DFT results

* CuIn4AlO8 [F-43m], neutral In vacancy, 28-atom cell: GGA-PBEsol density of states within about 0.4 eV of the Fermi level 0.287 states/eV per atom, spin polarisation near the Fermi level -70.27 %, net spin moment of the cell 3 μB, largest spin moment on one atom 0.740 μB